gaseous NbI4, name: niobium tetraiodide; ωB97M-V without VV10//ωB97X-D3(BJ); dipole moment: 0.00 D
gaseous Al(C5H7O3)3 (C5H7O3 has SMILES COC(=O)C=C(C)[O-]), from the crystal with space group P-1, 2 formula units per primitive cell; rev-vdW-DF2; dipole moment: 2.53 D; lowest harmonic wavenumber: 6 cm-1; mean Al-O bond length: 1.896 Å
gaseous Pt(acac)2, acac: acetylacetonato; PBE0-D3(BJ); dipole moment: 0.00 D; HOMO energy: -5.95 eV; calculated HOMO-LUMO gap: 4.65 eV; zero-point energy: 598.5 kJ/mol; standard entropy at 298 K: 539 J/(mol K); harmonic wavenumber of the strongest infrared band: 1628 cm-1
gaseous SiHI2OCHO; ωB97X-D3(BJ); dipole moment: 1.81 D
gaseous MoHI3; PBE0-D3(BJ); dipole moment: 0.55 D; HOMO energy: -6.84 eV; calculated HOMO-LUMO gap: 3.12 eV; zero-point energy: 21.9 kJ/mol; standard entropy at 298 K: 403 J/(mol K); harmonic wavenumber of the strongest infrared band: 274 cm-1
neutral Zn atom interacting with a neutral Ir atom in vacuum, lowest-lying state found, taken as positive with the positive pole at Ir; scalar-relativistic r2SCAN; dipole moment (0.35 Å apart): -2.44 D; dipole moment (0.4 Å apart): -2.12 D; dipole moment (0.45 Å apart): -1.22 D; dipole moment (0.5 Å apart): 0.74 D; dipole moment (0.6 Å apart): 2.37 D; dipole moment (0.7 Å apart): 2.14 D
gaseous Rh(CH2CHCH2)2(CH3); ωB97X-D3(BJ); dipole moment: 0.27 D
gaseous Ru(cyclo[C(CH(CH2)(CH3))CHCHC(CH3)CHCH])(tmm), tmm: trimethylenemethane; ωB97X-D3(BJ); dipole moment: 2.60 D
gaseous MgCl(OSiMe3); PBE0-D3(BJ); dipole moment: 0.98 D; HOMO energy: -7.70 eV; calculated HOMO-LUMO gap: 6.16 eV; zero-point energy: 305.7 kJ/mol; standard entropy at 298 K: 437 J/(mol K); harmonic wavenumber of the strongest infrared band: 1086 cm-1
gaseous MoHI2; PBE0-D3(BJ); dipole moment: 1.54 D; HOMO energy: -6.67 eV; calculated HOMO-LUMO gap: 2.85 eV; zero-point energy: 18.1 kJ/mol; standard entropy at 298 K: 367 J/(mol K); harmonic wavenumber of the strongest infrared band: 1906 cm-1
gaseous [ZnMe(OMe)]2; PBE0-D3(BJ); dipole moment: 0.12 D; HOMO energy: -7.17 eV; calculated HOMO-LUMO gap: 6.69 eV; zero-point energy: 406.4 kJ/mol; standard entropy at 298 K: 536 J/(mol K); harmonic wavenumber of the strongest infrared band: 1128 cm-1
gaseous SnMe3(NSi2H6), name: (disilylamido)trimethyltin; ωB97M-V without VV10//ωB97X-D3(BJ); dipole moment: 2.38 D